{"compound": "wurtzite BeO", "space_group": "P63mc, #186", "system": "oxygen–beryllium divacancy (VO–VBe), charge -2, atom: Be with 4 O at 1.54 to 1.71 Å, 2.6 Å from the defect", "method": "HSE06 ΔSCF on r2SCAN geometries", "remark": "such values missed their lab check, which had only other elements", "Be 1s core-level shift relative to the perfect crystal [eV]": -1.60}